formula & symmetry & functional & effective mass of electrons [m_0] \\
\hline
Ba$_2$SrZrSn$_2$O$_9$ & #156 & PBE & 0.32 \\
GaTeCl & #58 & SCAN & 0.47 \\